At the LDA level, a neutral zinc antisite on the magnesium site (site 1 of 2) in ordered Mg₀.₂₅Cd₀.₁₂₅Zn₀.₆₂₅O (P3m1, trigonal) (48-atom cell) shows a theoretical largest eigenvalue gap in the neighborhood of the Fermi level of 0.314 eV and a theoretical highest occupied to lowest unoccupied eigenvalue gap of 0.314 eV. At the GGA-PBEsol level, titanium-site zirconium in Ca1 Sb2 Ti1 (R-3m, rhombohedral) (1 in 7) shows an energy of substitution of -0.6 eV. According to HSE, a (010)-oriented surface of Ba1 La1 N1 O1 (Pca2₁, orthorhombic) (8.6 Å film) has an average nearest-neighbor distance ⟨dNN⟩ of 2.385 angstrom, a film thickness measured between the outermost atomic centers of 6.274 angstrom and a shortest interatomic distance d_min of 2.324 angstrom. According to GGA-PBEsol, a (010)-oriented surface of MnP-type VS (4.7 Å film) has a work function of 4.4 eV. According to PET-MAD-S 1.6 (machine-learned potential), Mg1 Pb4 S1 Se4 (I4, tetragonal) has a volume of 28 Å^3/atom. According to SevenNet-l3i5 (machine-learned potential), Cu1 Fe1 Sb1 (R3m, rhombohedral) has a volume of 17 Å^3/atom. At the r²SCAN level, tin-site yttrium in Cu3 Sn1 (P6₃/mmc, hexagonal) (1 in 6) shows a length of lattice vector a of 5.625 angstrom, a c of 4.220 angstrom, an average of the 12 shortest interatomic distances from the doping site of 2.896 angstrom and a volumetric strain based on volume per atom of 2.974 %. At the MACE-MPA-0 (machine-learned potential) level, ordered La₂Ru₂Al₀.₅Ga₀.₅ (C2, monoclinic) shows a transverse elastic wave velocity in the polycrystal of 1.565 km/s and a Debye temperature from elastic constants of 187.8 K. At the HSE level, Mg3 S1 Se2 Sn1 Te1 (Cm, monoclinic) shows a median photon energy hν for optical transitions of 4.791 eV and a mixing enthalpy with respect to Cm Mg₃SnSSe₃ and Cm Mg₃SnSTe₃ of 12.46 meV/atom. At the GGA-PBEsol level, Cs2N3Br (P4/mbm) (remark: doubtful) shows a hole conductivity effective mass (directional harmonic mean) of 3.142 m_0. According to v2-sregTM, a 2D sheet of Bi3 Te4 (R-3m, rhombohedral) (1 layer) has a work function of 4.4 eV. At the GGA-PBEsol level, a neutral iridium vacancy in Ir4 Mg8 Sr1 (I4/mmm, tetragonal) (52-atom cell) (remark: doubtful: the cell's symmetry or starting geometry may have kept it from a lower structure) shows a DOS within ~0.4 eV of EF of 0.667 states/eV per atom. According to MEAM (force field), Cu3 Pt1 (R-3m, rhombohedral) has a volume of 13 Å^3/atom. According to LDA, a 2D sheet of F1 Ir1 S1 (P3m1, trigonal) (4 layers) (remark: doubtful) has a CBM depth below vacuum of 4.1 eV. At the GGA-PBEsol level, a titanium substitutional in hcp Fe (1 in 36) (remark: doubtful) shows a DOS within ~0.4 eV of EF of 1.262 states/eV per atom, a near-EF spin polarization of -0.98 % and a largest local magnetic moment (spin contribution) of 0.838 μ_B. At the WC level, a (100)-oriented surface of Cs2 H4 Pd1 (P4₂/mnm, tetragonal) (6.1 Å film) shows a γ_surf of 0.2 J/m2.